HSE06@PBE gives a 2D slab of S$_4$Se$_2$Sn$_3$ (+3% biaxial strain in its plane) a CBM depth below vacuum of 5.12 eV.

optB88-vdW gives a 2D slab of SSeW (remark: doubtful) a CBM depth below vacuum of 4.33 eV.

optB88-vdW gives a 2D slab of MoS$_3$TeW (remark: doubtful) a CBM depth below vacuum of 4.78 eV.

revTPSS predicts that a 2D slab of SSb$_4$SeTe$_4$ (+2% uniaxial strain along a shortest lattice vector, other dimensions held) (remark: doubtful) has a CBM depth below vacuum of 4.31 eV.